Relaxed structures from a DFT study of Cd on Si's site at the 90° Shockley partial in Si (Fd-3m)

They can include metastable forms and reference structures, such as a clean host or a free molecule. Learned potentials proposed many of the starting structures, and made any amorphous part.

The defect in the dipole's cell (CdSi575, charge +2), relaxed in r2SCAN:
576
Lattice="18.8433 -18.9121 -0.0004 21.0148 18.9121 -0.0003 0 0 15.3992" pbc="T T T"
Si 16.461 -12.979 0.037
Si 23.082 -12.991 0.049
Si 18.676 -12.197 0.037
Si 25.257 -12.157 0.044
Si 11.933 -9.84 0.025
Si 18.64 -9.834 0.001
Si 25.227 -9.822 -0.002
Si 7.477 -6.648 0.046
Si 9.707 -5.783 0.046
Si 31.845 -2.95 0.043
Si 30.746 3.389 0.034
Si 30.729 5.806 0.028
Si 32.956 6.675 0.035
Si 21.79 9.85 0.002
Si 28.497 9.869 0.025
Si 15.177 12.154 0.008
Si 21.757 12.213 0.033
Si 17.351 12.993 0.022
Si 23.972 13.002 0.043
Si 21.006 -16.15 0.095
Si 16.569 -15.34 0.07
Si 9.695 -3.369 0.07
Si 5.071 -2.748 0.103
Si 37.997 -0.388 0.132
Si 35.766 0.418 0.147
Si 35.374 2.769 0.069
Si 8.647 2.896 0.134
Si 4.344 3.567 0.102
Si 17.255 15.346 0.06
Si 23.871 15.362 0.082
Si 19.433 16.159 0.074
Si 2.482 0.403 0.177
Si 31.533 -0.657 0.319
Si 4.738 -0.393 0.255
Si 9.087 0.618 0.537
Si 29.347 -0.584 1.168
Si 11.355 0.627 1.433
Si 15.746 -0.393 1.702
Si 13.149 -3.47 1.83
Si 26.462 -3.54 1.841
Si 28.679 -2.793 1.758
Si 15.448 -2.739 1.831
Si 18.011 0.392 1.776
Si 18.294 2.743 1.83
Si 11.775 2.909 1.789
Si 20.531 3.545 1.849
Si 27.308 3.516 1.83
Si 13.989 3.6 1.81
Si 14.052 5.939 1.848
Si 15.297 -9.828 1.926
Si 21.95 -9.838 1.926
Si 28.519 -9.795 1.873
Si 17.527 -9.049 1.92
Si 24.149 -9.028 1.917
Si 30.724 -6.756 1.864
Si 17.562 -6.683 1.884
Si 24.177 -6.679 1.885
Si 32.929 -6.009 1.94
Si 19.795 -5.898 1.882
Si 26.385 -5.89 1.861
Si 13.086 -5.849 1.881
Si 19.913 -3.533 1.851
Si 22.156 -2.736 1.855
Si 22.572 -0.397 1.868
Si 24.935 0.357 1.926
Si 25.038 2.73 1.89
Si 20.639 5.907 1.879
Si 27.351 5.891 1.873
Si 16.26 6.701 1.871
Si 22.872 6.696 1.891
Si 29.609 6.654 1.939
Si 9.686 6.801 1.866
Si 16.284 9.046 1.903
Si 22.905 9.063 1.922
Si 29.616 9.052 1.947
Si 11.897 9.833 1.869
Si 18.481 9.851 1.915
Si 25.133 9.853 1.928
Si 18.444 12.208 1.949
Si 17.693 -16.138 2.008
Si 19.895 -15.348 2.012
Si 13.102 -13.001 1.963
Si 19.785 -12.989 1.97
Si 15.326 -12.199 1.956
Si 21.986 -12.196 1.967
Si 10.82 -9.012 1.951
Si 10.83 -6.612 1.958
Si 6.322 -5.884 1.978
Si 32.884 -3.689 1.979
Si 6.246 -3.512 2.017
Si 35.009 -2.768 1.991
Si 8.468 -2.648 2.03
Si 31.981 2.671 1.98
Si 5.439 2.767 2.038
Si 34.197 3.538 1.983
Si 7.57 3.66 2.046
Si 7.507 5.991 1.975
Si 25.109 12.224 1.963
Si 20.644 13.003 1.962
Si 20.536 15.362 2
Si 22.736 16.154 2.014
Si 1.412 -0.397 2.097
Si 34.757 -0.406 2.089
Si 39.02 0.412 2.081
Si 32.527 0.334 2.167
Si 5.805 0.42 2.205
Si 8.085 -0.313 2.395
Si 12.375 -0.305 3.425
Cd 29.263 0.51 3.418
Si 14.668 0.407 3.602
Si 29.609 -3.655 3.736
Si 12.025 -2.646 3.746
Si 19.091 -0.4 3.701
Si 21.35 0.401 3.717
Si 15 2.751 3.726
Si 10.774 3.758 3.738
Si 25.226 -9.821 3.848
Si 20.842 -9.065 3.846
Si 14.179 -9.031 3.847
Si 27.424 -9.041 3.798
Si 14.202 -6.654 3.811
Si 20.866 -6.709 3.813
Si 27.422 -6.718 3.789
Si 29.627 -5.982 3.773
Si 16.454 -5.896 3.803
Si 23.077 -5.925 3.81
Si 23.159 -3.581 3.787
Si 16.553 -3.533 3.762
Si 18.813 -2.751 3.767
Si 25.373 -2.842 3.795
Si 21.62 2.755 3.771
Si 28.442 2.84 3.772
Si 17.223 3.535 3.754
Si 23.882 3.542 3.781
Si 17.329 5.893 3.791
Si 23.981 5.909 3.813
Si 10.778 6.062 3.78
Si 12.996 6.746 3.775
Si 19.544 6.695 3.805
Si 26.23 6.685 3.808
Si 12.997 9.068 3.791
Si 19.576 9.057 3.837
Si 26.259 9.065 3.848
Si 15.201 9.83 3.832
Si 21.791 9.848 3.848
Si 21.006 -16.151 3.946
Si 16.552 -15.349 3.925
Si 16.449 -12.988 3.89
Si 23.082 -12.992 3.899
Si 18.665 -12.207 3.889
Si 25.257 -12.157 3.893
Si 11.944 -9.818 3.875
Si 18.628 -9.847 3.851
Si 7.478 -6.652 3.897
Si 9.708 -5.785 3.896
Si 9.697 -3.371 3.919
Si 31.795 -2.917 3.897
Si 35.352 2.762 3.928
Si 30.778 3.479 3.879
Si 30.757 5.871 3.873
Si 32.979 6.707 3.885
Si 28.498 9.863 3.876
Si 15.17 12.163 3.872
Si 21.758 12.212 3.882
Si 17.345 12.999 3.878
Si 23.973 13 3.892
Si 17.243 15.353 3.92
Si 23.872 15.361 3.933
Si 19.422 16.162 3.932
Si 5.072 -2.749 3.954
Si 25.846 -0.564 3.993
Si 31.491 -0.63 4.037
Si 37.95 -0.39 4.016
Si 2.483 0.403 4.03
Si 8.649 2.895 3.984
Si 4.344 3.566 3.952
Si 4.739 -0.394 4.106
Si 35.694 0.406 4.056
Si 9.092 0.618 4.385
Si 27.999 -0.583 5.283
Si 11.361 0.627 5.28
Si 28.538 -2.85 5.635
Si 15.745 -0.395 5.551
Si 18.008 0.391 5.621
Si 11.778 2.909 5.638
Si 28.518 -9.796 5.721
Si 30.722 -6.766 5.693
Si 17.549 -6.694 5.736
Si 24.133 -6.728 5.744
Si 26.341 -5.996 5.732
Si 13.084 -5.851 5.732
Si 19.779 -5.91 5.733
Si 26.378 -3.681 5.718
Si 13.148 -3.472 5.68
Si 19.881 -3.549 5.703
Si 22.11 -2.752 5.705
Si 15.447 -2.741 5.68
Si 22.335 -0.395 5.674
Si 24.561 0.392 5.699
Si 18.29 2.741 5.678
Si 24.964 2.74 5.706
Si 20.526 3.545 5.694
Si 27.256 3.519 5.694
Si 13.992 3.598 5.658
Si 14.053 5.938 5.695
Si 20.638 5.907 5.727
Si 27.33 5.893 5.742
Si 16.262 6.698 5.719
Si 22.87 6.699 5.738
Si 9.687 6.8 5.715
Si 11.897 9.825 5.708
Si 13.085 -13.012 5.818
Si 19.777 -12.999 5.82
Si 15.313 -12.21 5.81
Si 21.977 -12.212 5.818
Si 21.932 -9.86 5.778
Si 15.288 -9.837 5.778
Si 17.519 -9.059 5.772
Si 24.128 -9.064 5.772
Si 10.816 -9.018 5.804
Si 10.828 -6.616 5.81
Si 32.908 -5.977 5.792
Si 6.323 -5.885 5.827
Si 32.843 -3.644 5.845
Si 34.975 -2.755 5.842
Si 31.934 2.679 5.834
Si 34.169 3.525 5.843
Si 7.507 5.991 5.825
Si 29.598 6.639 5.797
Si 16.285 9.043 5.752
Si 29.611 9.043 5.803
Si 22.904 9.064 5.77
Si 18.481 9.85 5.764
Si 25.133 9.853 5.777
Si 18.443 12.208 5.798
Si 25.111 12.223 5.811
Si 20.644 13 5.811
Si 20.534 15.36 5.849
Si 17.688 -16.143 5.857
Si 19.891 -15.355 5.862
Si 6.249 -3.513 5.865
Si 8.47 -2.648 5.879
Si 1.412 -0.4 5.948
Si 39.02 0.409 5.934
Si 5.44 2.766 5.888
Si 7.571 3.659 5.896
Si 22.736 16.152 5.863
Si 34.54 -0.416 5.958
Si 32.201 0.31 6.057
Si 5.81 0.42 6.054
Si 8.09 -0.313 6.245
Si 12.377 -0.305 7.275
Si 27.724 0.37 7.392
Si 14.67 0.406 7.454
Si 29.625 -6.025 7.601
Si 29.604 -3.71 7.559
Si 23.164 -3.551 7.639
Si 16.54 -3.541 7.616
Si 18.797 -2.757 7.625
Si 25.373 -2.763 7.621
Si 12.026 -2.646 7.597
Si 19.049 -0.402 7.573
Si 21.287 0.408 7.603
Si 15 2.75 7.577
Si 28.335 2.676 7.613
Si 21.601 2.759 7.626
Si 17.223 3.532 7.605
Si 23.863 3.549 7.631
Si 10.777 3.758 7.588
Si 17.33 5.89 7.64
Si 10.78 6.062 7.629
Si 12.998 6.746 7.622
Si 12.997 9.069 7.635
Si 16.447 -12.991 7.739
Si 23.079 -12.997 7.75
Si 18.664 -12.209 7.738
Si 25.255 -12.166 7.745
Si 11.923 -9.85 7.727
Si 18.627 -9.847 7.703
Si 25.222 -9.833 7.702
Si 14.162 -9.051 7.698
Si 20.842 -9.06 7.698
Si 27.424 -9.067 7.658
Si 27.421 -6.753 7.652
Si 7.478 -6.651 7.748
Si 14.19 -6.669 7.663
Si 20.865 -6.701 7.666
Si 16.442 -5.906 7.656
Si 23.075 -5.906 7.662
Si 9.708 -5.784 7.746
Si 25.526 -0.397 7.651
Si 30.698 3.368 7.74
Si 30.703 5.791 7.732
Si 23.973 5.915 7.664
Si 19.543 6.693 7.654
Si 26.22 6.7 7.669
Si 32.938 6.661 7.738
Si 19.577 9.055 7.685
Si 26.254 9.075 7.703
Si 15.199 9.834 7.676
Si 21.791 9.848 7.698
Si 28.496 9.865 7.728
Si 15.164 12.17 7.71
Si 21.76 12.211 7.73
Si 17.34 13.003 7.722
Si 23.975 12.999 7.741
Si 21.006 -16.154 7.794
Si 16.549 -15.353 7.773
Si 9.698 -3.37 7.769
Si 31.746 -2.875 7.771
Si 5.074 -2.749 7.802
Si 37.913 -0.396 7.84
Si 35.346 2.759 7.774
Si 8.652 2.895 7.833
Si 4.344 3.562 7.802
Si 17.233 15.359 7.762
Si 23.875 15.36 7.78
Si 19.416 16.161 7.775
Si 2.489 0.401 7.876
Si 35.635 0.395 7.87
Si 4.744 -0.395 7.953
Si 31.257 -0.595 8.096
Si 9.097 0.618 8.236
Si 28.998 -0.616 9.045
Si 11.366 0.627 9.133
Si 15.733 -0.395 9.414
Si 30.726 -6.769 9.538
Si 26.411 -3.594 9.537
Si 13.145 -3.474 9.532
Si 28.62 -2.892 9.479
Si 15.442 -2.742 9.536
Si 22.321 -0.389 9.546
Si 17.988 0.393 9.494
Si 18.285 2.742 9.534
Si 11.78 2.909 9.489
Si 27.246 3.512 9.548
Si 13.994 3.597 9.51
Si 14.055 5.937 9.545
Si 15.286 -9.839 9.627
Si 21.94 -9.848 9.627
Si 28.522 -9.807 9.578
Si 17.517 -9.059 9.622
Si 24.138 -9.045 9.62
Si 17.547 -6.694 9.587
Si 24.155 -6.701 9.587
Si 32.912 -5.978 9.635
Si 13.081 -5.854 9.583
Si 19.777 -5.908 9.586
Si 26.36 -5.932 9.563
Si 19.879 -3.548 9.558
Si 22.107 -2.745 9.561
Si 24.539 0.424 9.571
Si 24.946 2.761 9.567
Si 20.519 3.548 9.554
Si 20.634 5.909 9.581
Si 27.326 5.887 9.59
Si 29.591 6.633 9.649
Si 16.265 6.695 9.566
Si 22.865 6.7 9.593
Si 9.69 6.792 9.569
Si 16.286 9.039 9.594
Si 22.902 9.065 9.622
Si 11.9 9.822 9.556
Si 18.483 9.848 9.611
Si 25.13 9.858 9.631
Si 18.444 12.206 9.641
Si 17.69 -16.142 9.702
Si 19.893 -15.353 9.709
Si 13.084 -13.015 9.665
Si 19.78 -12.995 9.669
Si 15.311 -12.21 9.658
Si 21.981 -12.204 9.667
Si 10.812 -9.023 9.654
Si 10.825 -6.619 9.66
Si 6.323 -5.884 9.678
Si 32.843 -3.645 9.679
Si 6.25 -3.513 9.715
Si 34.979 -2.759 9.693
Si 8.471 -2.649 9.729
Si 31.945 2.662 9.688
Si 5.441 2.765 9.737
Si 34.172 3.524 9.687
Si 7.572 3.657 9.745
Si 7.508 5.987 9.676
Si 29.609 9.038 9.653
Si 25.109 12.227 9.663
Si 20.645 12.999 9.657
Si 20.536 15.359 9.692
Si 22.737 16.151 9.707
Si 1.405 -0.401 9.782
Si 34.595 -0.412 9.83
Si 39.008 0.408 9.755
Si 5.814 0.42 9.901
Si 32.302 0.314 9.962
Si 8.091 -0.313 10.093
Si 12.377 -0.305 11.133
Si 28.029 0.33 11.065
Si 14.671 0.407 11.319
Si 29.646 -3.738 11.42
Si 12.025 -2.646 11.449
Si 19.056 -0.4 11.437
Si 25.743 -0.392 11.378
Si 28.392 2.667 11.437
Si 15 2.752 11.432
Si 10.776 3.755 11.439
Si 25.225 -9.827 11.549
Si 20.85 -9.05 11.546
Si 27.422 -9.05 11.5
Si 14.165 -9.047 11.548
Si 14.193 -6.666 11.513
Si 20.88 -6.69 11.513
Si 27.423 -6.73 11.488
Si 29.64 -6.043 11.46
Si 16.445 -5.903 11.507
Si 23.094 -5.889 11.507
Si 16.544 -3.539 11.469
Si 23.197 -3.531 11.48
Si 18.801 -2.754 11.48
Si 25.417 -2.739 11.458
Si 21.296 0.412 11.475
Si 21.603 2.762 11.483
Si 17.225 3.533 11.464
Si 23.861 3.559 11.496
Si 17.329 5.891 11.493
Si 23.97 5.921 11.521
Si 10.781 6.058 11.483
Si 12.998 6.746 11.472
Si 19.544 6.692 11.51
Si 26.22 6.697 11.517
Si 12.999 9.068 11.485
Si 19.576 9.054 11.536
Si 15.204 9.824 11.518
Si 15.175 12.155 11.546
Si 21.008 -16.152 11.641
Si 16.557 -15.346 11.619
Si 16.453 -12.985 11.587
Si 23.081 -12.993 11.598
Si 18.67 -12.202 11.587
Si 25.257 -12.161 11.593
Si 11.927 -9.845 11.576
Si 18.634 -9.839 11.551
Si 7.477 -6.651 11.598
Si 9.707 -5.785 11.596
Si 9.697 -3.371 11.62
Si 31.784 -2.894 11.626
Si 5.072 -2.749 11.65
Si 35.358 2.763 11.619
Si 30.727 3.387 11.587
Si 4.345 3.565 11.65
Si 30.717 5.802 11.581
Si 32.947 6.668 11.586
Si 26.254 9.073 11.552
Si 21.791 9.844 11.552
Si 28.496 9.863 11.578
Si 21.758 12.209 11.58
Si 17.348 12.996 11.568
Si 23.972 13.002 11.591
Si 17.249 15.351 11.604
Si 23.872 15.362 11.628
Si 19.428 16.159 11.62
Si 37.958 -0.392 11.687
Si 2.487 0.402 11.713
Si 35.706 0.406 11.715
Si 8.649 2.894 11.684
Si 4.742 -0.394 11.796
Si 31.338 -0.61 11.969
Si 9.089 0.618 12.087
Si 29.074 -0.598 12.896
Si 11.356 0.627 12.984
Si 28.661 -2.875 13.323
Si 15.751 -0.394 13.275
Si 11.777 2.908 13.34
Si 28.519 -9.796 13.423
Si 30.737 -6.778 13.397
Si 17.559 -6.687 13.436
Si 24.168 -6.689 13.434
Si 13.083 -5.852 13.433
Si 19.791 -5.899 13.434
Si 26.375 -5.917 13.41
Si 26.447 -3.577 13.38
Si 13.148 -3.472 13.383
Si 19.904 -3.537 13.404
Si 15.446 -2.74 13.388
Si 22.14 -2.733 13.403
Si 22.44 -0.383 13.366
Si 18.018 0.391 13.366
Si 24.709 0.408 13.352
Si 18.294 2.742 13.391
Si 24.988 2.757 13.405
Si 20.532 3.542 13.417
Si 27.282 3.504 13.377
Si 13.989 3.602 13.361
Si 14.051 5.943 13.398
Si 20.638 5.905 13.438
Si 27.342 5.882 13.428
Si 16.261 6.699 13.418
Si 9.687 6.8 13.416
Si 16.285 9.043 13.446
Si 11.903 9.817 13.411
Si 13.096 -13.006 13.514
Si 19.786 -12.989 13.517
Si 15.321 -12.203 13.507
Si 21.986 -12.198 13.516
Si 15.294 -9.832 13.476
Si 21.947 -9.841 13.476
Si 17.525 -9.051 13.471
Si 10.815 -9.019 13.503
Si 24.145 -9.035 13.468
Si 10.827 -6.616 13.509
Si 32.933 -6.012 13.474
Si 6.32 -5.883 13.527
Si 32.893 -3.69 13.51
Si 35.01 -2.767 13.537
Si 31.973 2.668 13.536
Si 34.192 3.535 13.536
Si 7.507 5.99 13.525
Si 29.601 6.639 13.497
Si 22.871 6.692 13.456
Si 29.612 9.042 13.502
Si 22.904 9.061 13.478
Si 18.482 9.849 13.462
Si 25.13 9.858 13.48
Si 18.446 12.205 13.492
Si 25.107 12.228 13.513
Si 20.646 12.999 13.507
Si 20.539 15.358 13.542
Si 17.698 -16.137 13.55
Si 19.899 -15.348 13.558
Si 6.246 -3.511 13.565
Si 8.467 -2.648 13.579
Si 1.427 -0.397 13.632
Si 39.045 0.416 13.602
Si 5.438 2.767 13.587
Si 7.57 3.659 13.595
Si 22.739 16.152 13.559
Si 34.678 -0.411 13.658
Si 32.421 0.33 13.773
Si 5.803 0.419 13.752
Si 8.083 -0.313 13.944
Si 28.102 0.347 14.893
Si 12.369 -0.305 14.978
Si 25.834 -0.394 15.245
Si 14.66 0.409 15.16
Si 27.43 -6.718 15.339
Si 29.647 -6.03 15.313
Si 29.671 -3.72 15.273
Si 16.556 -3.533 15.316
Si 23.218 -3.522 15.327
Si 18.82 -2.75 15.325
Si 25.444 -2.731 15.302
Si 12.023 -2.646 15.297
Si 19.14 -0.402 15.291
Si 21.431 0.391 15.336
Si 21.64 2.749 15.337
Si 28.417 2.679 15.283
Si 14.997 2.753 15.279
Si 17.22 3.538 15.31
Si 10.773 3.758 15.288
Si 17.327 5.896 15.343
Si 10.778 6.063 15.33
Si 12.995 6.751 15.327
Si 12.996 9.074 15.345
Si 14.171 -9.042 15.397
Si 20.856 -9.045 15.395
Si 27.424 -9.04 15.35
Si 14.199 -6.661 15.361
Si 20.889 -6.684 15.362
Si 16.453 -5.898 15.354
Si 23.105 -5.881 15.355
Si 23.907 3.517 15.358
Si 23.99 5.894 15.376
Si 19.541 6.697 15.358
Si 26.232 6.693 15.358
Si 19.575 9.058 15.387
Si 26.258 9.071 15.397
Si 15.204 9.824 15.375
